Simulation summary

1. bare (001) surface of C54-TiSi2, surface Ti atom (bonded to 8 Si, and to O of the adsorbate; level with the adsorbate-free surface's top heavy atom) beside intact adsorbed EtOH, 0.64 nm⁻² coverage: RPBE ΔSCF on r²SCAN+rVV10 geometries (remark: its lab check passed, but had no case like this; the thin slab distorts; the surface is metastable, as it has a lower form; its calibration, in a metal, may not carry over) binding energy Eb of the titanium 2p3/2 level with respect to the Fermi energy after calibration to one experimental line 454.05 eV
2. bare TiN(100), surface Ti atom (bonded to 5 N, and to F of the adsorbate; 0.1 Å above the adsorbate-free surface's top heavy atom; one of 3 alike) beside reacted NF3 (split into N (on N and Ti) and 3 × F (on Ti)), coverage 0.86 per nm²: RPBE ΔSCF on r²SCAN+rVV10 geometries (remark: its lab check passed, but had no case like this; its calibration, in a metal, may not carry over; other products may be lower) binding energy Eb of the titanium 2p3/2 level with respect to the Fermi energy after calibration to one experimental line 455.61 eV